Computed values

As on N's site next to Cd on Ga's site in wurtzite GaN in P63mc (charge 0, spin 1/2, about Cs symmetry, nucleus: Ga with 4 N at 1.93 to 1.95 Å, 4.93 Å from the atom with the most spin, mean of 2 alike) was studied in PBEsol on HSE06 geometries, where its ⁶⁹Ga quadrupole coupling constant equals -5.42 MHz and its site spin magnetisation (Voronoi-cell integration) equals 0.005 electrons.